Computed values

When polar orthorhombic (Pca21) ZrO2 with Gd on 6.25% of the cation sites and compensating vacancies on 1.56% of the O sites ((001) film at -1% biaxial strain, one quasi-random Zr30Gd2O63 cell, single domain, axis 1 the long one and 3 along the polarization as counted from fluorite) is calculated with DFT (PBEsol) (remark: not checked against measurements), the stiffness matrix element C11 is 364 GPa, the stiffness matrix element C22 is 375 GPa, the stiffness matrix element C33 is 388 GPa, the stiffness matrix element C23 is 141 GPa, the stiffness matrix element C13 is 128 GPa and the stiffness matrix element C12 is 169 GPa. We ran B3LYP-D4/C-PCM with 12 explicit outer waters on [Ag(C2H2N3)(H2O)] (solvent: water) (linear, singlet, ligand bound by 1 ring N; ligand, in any protonation state: 1,2,4-triazole) and found that its Ag–N(ligand ring) bond length (mean) is 2.087 Å, its average Ag–OH₂ bond length is 2.150 Å, its total number of HBs donated to the outer solvating waters is 2 and its number of H-bonds accepted by the solute from the outer waters is 4.